DFT results

We ran r2SCAN+rVV10 on melt-quenched amorphous Si32.1Al8.5O23.7N35.6 (remark: a learned potential made the glass) and found that its density (d) is 2.924 g/cm^3, its Young modulus is 190 GPa, its average cation coordination number is 4.05, its average bond length d_avg is 1.736 Å and its ΔE_form is -1.79 eV atom⁻¹.